Simulation summary

GaAs(110) surface without adsorbates, reaction H2O(g) → OH* + H* (dissociative adsorption; OH goes to the Ga atom and H to the As atom) at two bonded surface atoms (bare Ga and bare As), 1.35 nm² simulation cell; rev-vdW-DF2//r2SCAN+rVV10 (remark: not checked against measurements); energy of adsorption before reaction, with negative values for bound states: -0.80 eV; energy change on going from the separated reactants to the product: 0.08 eV; best-site reaction energy, separated reactants to product (best of the sites found): -0.35 eV
Si(100)-(2×1), with one Cl on each dimer atom, etch step ClF3(g) → ClF (near the surface, with no covalent bond to it) + F (held as an anion, near the surface but with no covalent bond to it) + F (on the site's own Si), with the surface's Si-Si parted (the first reaction of ClF3 near the Si-Si dimer bond of (*Si)2(*SiCl)SiCl), 1.18 nm² cell; HSE06-D3(BJ)//r2SCAN+rVV10 with a ωB97M-V cluster correction (remark: not checked against measurements); energy change on adsorption of the intact reactant (negative if bound): -0.05 eV